Simulation summary

adsorbed Al(CH<sub>3</sub>)<sub>3</sub> on Mo(110) with preadsorbed CH<sub>3</sub> at 3.6 per nm², 1.12 nm² cell; RPBE//rev-vdW-DF2 (remark: the same calculation in rev-vdW-DF2 missed its lab check on clean surfaces); adsorption energy E<sub>ads</sub> (negative = bound): 0.05 eV
cobalt metal [No. 194], (0001) cleavage with Ga replacing Co atoms at the fracture plane, 4.78 Ga per nm² or 1 per 4 primitive cells of the plane, neutral cell, cut between atomic planes 1.98 Å apart; r²SCAN+rVV10 on rescaled PBEsol geometries (remark: not checked against measurements); change in the work of rigid separation from the pure host value, per gallium atom: -0.90 eV; peak tensile stress in unrelaxed cleavage, approximated by the stress at PBEsol's peak-stress opening: 32.0 GPa; peak traction change Δσ<sub>max</sub>/σ<sub>max</sub>,0 relative to the pure crystal (estimated at the PBEsol peak opening): -13.2 %
gaseous GaCl3(OMe2)⁻, doublet, in loosely held pieces, anion of: trichloro(dimethyl ether)gallium; ωB97X-D3(BJ); ZPE: 2.291 eV
zinc blende AlN with Ca on 8.33% of the cation sites and V on 4.17% of the cation sites, stress-free, one quasi-random Al42Ca4V2N48 cell; DFT (LDA) (remark: the same calculation in HSE06 missed its lab check); theoretical bandgap energy (counting any defect levels): 0.43 eV
a free-standing (001) film of 3 cation layers cut from brookite (Pbca) TiO2, indexed on a 9.2 × 5.4 × 5.1 Å cell, bare; PBEsol on r²SCAN+rVV10 geometries (remark: not checked against measurements; it may have no barrier to the lower form; only metastable); surface energy (mean of both faces): 1.18 J/m^2; magnitude of the vacuum-level step across the film: 0.00 eV
Y,F-codoped polar orthorhombic ZrO<sub>2</sub> (Pca2₁) with Y on 3.12% of cation sites and F on 1.56% of anion sites, stress-free, one quasi-random Zr31YO63F cell, uniform polarization reversal through the tetragonal structure; DFT-r2SCAN (remark: not checked against measurements); polarisation switching barrier: 40.5 meV per formula unit; relative energy of the reversed state (initial state = 0, dopants not redistributed): 3.2 meV per formula unit; ½ΔP on switching, c-axis component: 49.8 μC cm⁻²
In-Ga-Zn oxide (amorphous, 4:1:1 metal atomic ratio), O atom (neighbours Ga at 1.80 Å (which has 4 O), In at 2.13 Å (6 O), In at 2.14 Å (6 O)), defect-free, quenched sample 4; LAK ΔSCF on r²SCAN geometries (remark: not checked against measurements; a learned potential made the glass); O 1s binding energy relative to the average for oxygen in the defect-free film: 0.18 eV
dissociative electron ionisation of isolated La(OH) (products: La⁺, OH, 2 e⁻); r²SCAN-D4//ωB97X-D3(BJ) (remark: not checked against measurements; an atom's spin-orbit lowering may be too small); thermochemical threshold at 0 K: 10.73 eV
an isolated pair of neutral Al and Zr atoms, lowest electronic state found, relative to the separate atoms; scalar-relativistic MP2 (remark: not checked against measurements); interatomic potential at 0.25 Å: 5998.1 eV; interatomic potential at 0.3 Å: 3905.5 eV; interatomic potential at 0.35 Å: 2680.9 eV; interatomic potential at 0.4 Å: 1926.0 eV; interatomic potential at 0.45 Å: 1423.2 eV; interatomic potential at 0.5 Å: 1052.5 eV
non-crystalline Ga-Zn oxide of metal composition Ga:Zn = 2:1, O atom (bonded to 2 Ga and 1 Zn; 2.78 Å from the defect) at interstitial H (charge +1; as a hydroxyl; nearest metals Zn at 2.3 Å, Ga at 2.4 Å, Zn at 2.6 Å, Zn at 2.8 Å and Ga at 3.1 Å); DFT-r2SCAN (remark: not checked against measurements; a learned potential made the glass; without the cell's charged background, about 0.2 eV higher per unit of positive charge; with the core hole its sign may differ); initial-state ΔBE(O 1s) vs. the O mean in the defect-free film: 0.46 eV; initial-state chemical shift of the O 1s XPS binding energy from the same atom's defect-free value: 0.15 eV
free-standing (010) slab of monoclinic (P21/c) Hf<sub>0.5</sub>Zr<sub>0.5</sub>O<sub>2</sub> with 6 cation layers, Hf and Zr in alternate planes, with 2 × (O replaced by 2 F) on each face per 27 Å² cell; HSE06 on r²SCAN+rVV10 geometries (remark: this method missed its lab check; the k-mesh can miss a band edge); average bulk-referenced IP of the two surfaces: 9.89 eV
RhCl(PF<sub>3</sub>)* → RhCl* + PF<sub>3</sub>* on Rh(111) precovered with 4.0 I atoms/nm², 1.01 nm² cell; optB88-vdW//rev-vdW-DF2 (remark: the same calculation in rev-vdW-DF2 missed its lab check on clean surfaces' barriers; the barrier may be too high, as the path starts above the reactants' lowest state); intrinsic activation energy of the surface step, from the adsorbed reactant: 1.11 eV; reverse activation barrier from the separately adsorbed products: 1.25 eV; difference in gas-referenced transition-state energy between the covered and clean surfaces (covered − clean): 0.88 eV
isolated neutral Ti–Ge atom pair, lowest electronic state found; scalar-relativistic r²SCAN; splitting between the two lowest-energy electron configurations found (R = 0.25 Å): 0.66 eV; splitting between the two lowest-energy electron configurations found (R = 0.3 Å): 0.69 eV; splitting between the two lowest-energy electron configurations found (R = 0.4 Å): 0.99 eV; splitting between the two lowest-energy electron configurations found (R = 0.45 Å): 0.66 eV; splitting between the two lowest-energy electron configurations found (R = 0.5 Å): 0.01 eV; splitting between the two lowest-energy electron configurations found (R = 0.6 Å): 0.02 eV
the reaction SiHF* → SiF* + H* on Ni-terminated δ-Ni2Si(100) (axes b < a < c); optB88-vdW//rev-vdW-DF2 (remark: not checked against measurements); reaction energy E<sub>rxn</sub>, non-interacting separate adsorbates: 0.14 eV
bare wurtzite ZnO(10-10), Cl atom (bonded to 2 Zn of the surface) of the adsorbed product of the step HfCl4 → HfCl3* + Cl*, coverage 0.75 per nm²; r²SCAN+rVV10 (remark: the product may have lower forms); smallest r(Cl–Zn) to a substrate atom: 2.30 Å; d<sub>max</sub>(Cl–Zn_surf): 2.40 Å; height above the topmost non-hydrogen atom of the adsorbate-free surface: 1.8 Å
gas-phase dissociative electron attachment e⁻ + (CH2SiCl2)2 → C2H3Cl4Si2 (SMILES Cl[Si]1(Cl)[CH][Si](Cl)(Cl)C1) + H⁻, parent molecule: 1,1,3,3-tetrachloro-1,3-disilacyclobutane; PBE0-D3(BJ)//ωB97X-D3(BJ) (remark: not checked against measurements); thermochemical threshold at 0 K: 3.52 eV
gaseous CHF2CN⁺, doublet, cation of: difluoroacetonitrile; ωB97X-D3(BJ); Hirshfeld partial charge on each fluorine atom: 0.06 e; net Hirshfeld charge on the CH fragment: 0.50 e; Hirshfeld atomic charge of the C with no bonds to H: 0.25 e; net Hirshfeld charge on the N atom: 0.13 e; Hirshfeld spin population on each F atom: 0.07; Hirshfeld spin population on the CH group: 0.27
gas-phase reaction SiH3OCH(CH3)2 → CH3CHCH2 + SiH3OH; r²SCAN+rVV10//PBE0-D3(BJ) (remark: the same calculation in ωB97M-V missed its lab check on main-group barriers); activation enthalpy at 298 K (one step): 226.4 kJ mol⁻¹
gaseous B(NH3), name: ammineboron; ωB97M-V//ωB97X-D3(BJ); B 2s character of the excess-electron orbital in the fragmented anion: 56 %; B 2p character of the excess-electron orbital in the fragmented anion: 29 %; H 1s character of the excess-electron orbital in the fragmented anion: 4 %; excess-electron MO character beyond the occupied free-atom AO shells in the dissociated anion: 8 %; RMS radius of the excess-electron orbital in the fragmented anion: 1.5 Å
isolated neutral V–Os atom pair, lowest electronic state found, head-on collision, by centre-of-mass energy; scalar-relativistic MP2 (remark: not checked against measurements; lacks spin-orbit coupling, which matters here); r<sub>min</sub>(E = 100 eV): 1.035 Å
bilayer WSe<sub>2</sub> (0° twist, sliding from AbA BcB to AbA CaC), under a vertical pressure of 1 GPa, sites lettered from the bottom, anions in capitals; DFT (LDA) (remark: not checked against measurements); lattice constant (fixed at the monolayer value): 3.252 Å; change in the electrostatic potential step (top vacuum minus bottom vacuum): 164.9 mV; switchable vertical polarization in 2D (half the absolute difference in areal dipole density between the two states): 0.730 pC/m; barrier to relative in-plane translation of the layers: 26.36 meV per unit cell; sliding energy barrier per unit area: 2.877 meV Å⁻²; ideal interlayer shear strength: 780 MPa
layered hexagonal AlN co-doped with 4.17 cat% Zn and 4.17 cat% Hf, held flat, stress-free, one quasi-random Al44Zn2Hf2N48 cell; r²SCAN+rVV10; mean Al charge state from Bader partitioning, positive for electron loss: 2.53 e; mean Zn charge state from Bader partitioning, positive for electron loss: 1.15 e; mean Hf charge state from Bader partitioning, positive for electron loss: 2.36 e; mean N charge state from Bader partitioning, positive for electron loss: -2.46 e
bare (0001) face of ruthenium, reaction Hf(NMe2)4 → Hf(NMe2)3* + NMe2* (Hf(NMe2)4 = tetrakis(dimethylamido)hafnium) at a full inhibitor layer of hexafluoroacetylacetone (enol) (bound by Hhfac → C5HO2F6* + ½ H2; 2.5 per nm²), 1.57 nm² cell; rev-vdW-DF2//r²SCAN+rVV10 (remark: not checked against measurements; the inhibitors move aside, over an unknown barrier); ΔE, separated reactants → adsorbed products: 0.31 eV
wurtzite AlN with Mg on 8.33% of the cation sites and Si on 8.33% of the cation sites, (0001) film at -3% biaxial strain, one quasi-random Al40Mg4Si4N48 cell; DFT-PBEsol (remark: the same calculation in r2SCAN+rVV10 missed its lab check); ion-clamped dielectric constant perpendicular to c: 4.51; ε<sub>zz</sub>^∞ (z ∥ c): 4.83
a-InGaZnO<sub>4</sub> (cooling rate 3 K/ps), In atom (neighbours O at 2.12, 2.12, 2.27, 2.40 and 2.46 Å; H at 1.75 Å; nearest metal In at 3.23 Å; 1.75 Å from the defect) at an O vacancy holding one H (charge -1; as H on metal; the missing O was bonded to 2 In and 1 Ga; nearest metals Ga at 1.5 Å, In at 1.8 Å, In at 2.3 Å, Zn at 3.1 Å and Zn at 3.2 Å); LAK ΔSCF on r²SCAN geometries (remark: not checked against measurements; a learned potential made the glass; it may ionize in a larger cell; metals trap two of the electrons, and in HSE06 such forms are almost never as stable as charge +1; without the cell's charged background, about 0.2 eV higher per unit of positive charge); In 3d binding energy relative to the average for indium in the defect-free film: -0.57 eV
fifth intermediate in the aqueous cleavage of the Si-N bond of Si(NH2)2F-NHSiH3 (a cluster model of silicon nitride) by H2F3⁻, 3 further explicit waters, etchant at 1 mol/L, associative path; at this point: adduct; B3LYP-D4/C-PCM; r(Si–N_leaving): 1.963 Å; new Si–O bond length: 1.704 Å; ∠(new ligand–central atom–leaving group): 92 °
the gas-phase dissociative ionization e⁻ + TeEtF → TeF⁺ + C2H5 + 2 e⁻; PBE0-D3(BJ)//ωB97X-D3(BJ) (remark: not checked against measurements); thermochemical threshold at 0 K: 11.36 eV
bare, unpassivated (110) RuAl, Br atom (bonded to 2 Ru of the surface) of adsorbed atomic Br, coverage 1.00 per nm²; r²SCAN ΔSCF on r²SCAN+rVV10 geometries (remark: its lab check passed, but had no case like this); BE(Br 3d5/2) relative to the Fermi edge with single-line experimental calibration: 68.87 eV
bare (111) face of copper, reaction Ru(tmm)(CO)3 → Ru(tmm)(CO)2* + CO* (Ru(tmm)(CO)3 = tricarbonyl(trimethylenemethane)ruthenium) at a full inhibitor layer of benzotriazole (bound by benzotriazole → C6H4N3* + ½ H2; 4.7 per nm²), less one molecule per cell,, 1.48 nm² cell, gas at 10 Pa; transition-state theory on optB88-vdW//r²SCAN+rVV10 (remark: not checked against measurements; the inhibitors move aside, over an unknown barrier; the product can fall back, so it assumes a further step that takes 1 s; with estimated vibrations); log10(net TOF / s⁻¹) at 150 °C, without competing reactions: -34.2; log10(net TOF / s⁻¹) at 250 °C, without competing reactions: -30.2; log10(net TOF / s⁻¹) at 350 °C, without competing reactions: -27.4
first intermediate along the reaction coordinate for breaking the Si-N bond of Si(NH<sub>2</sub>)<sub>3</sub>-NHSiH<sub>3</sub> (a cluster representing silicon nitride) with HF<sub>2</sub>⁻ in aqueous medium, 3 further explicit waters, etchant at 1 mol/L, associative path; at this point: adduct; ωB97M-V/SMD//B3LYP-D4; Wiberg bond order (WBO) of the silicon–nitrogen bond to the leaving group: 0.74; partial charge on the central Si from IAO population analysis: 1.76 e; IAO charge on the leaving N: -1.18 e; Wiberg bond index (WBI) for the new Si-F bond: 0.46
In-Ga-Zn oxide (amorphous, 3:1:2 metal atomic ratio), O atom (bonded to 2 In and 1 Zn at 1.86 to 2.12 Å), defect-free, quenched sample 3; LAK on r²SCAN geometries (remark: such values missed their lab check; a learned potential made the glass); nuclear quadrupole coupling constant C_Q of ¹⁷O: 3.75 MHz
aqueous half-reaction [Pd(OH)6]²⁻ + 2 H⁺ + 2 e⁻ ⇌ [Pd(OH)4]²⁻ + 2 H2O; ωB97M-V/SMD//B3LYP-D4 with no outer waters (remark: this method missed its lab check; the method's mean absolute error on like measurements is 0.49 V); E°_red (vs. SHE): 1.42 V